Computed values

MACE-MPA-0 (machine-learned potential) gives Sr4Au4BiSb3 [P-43m] a shear modulus (VRH average) of 10.43 GPa, a Hill Young's modulus EH of 29.15 GPa, a highest zone-center phonon frequency of the computed cell of 134.4 cm^-1, a ΔH_mix relative to SrAuBi (F-43m) and SrAuSb (F-43m) of 0.453 meV per atom, a polycrystalline Poisson's ratio ν (Hill average) of 0.397 and a longitudinal sound velocity vl (polycrystalline) of 2.772 km/s.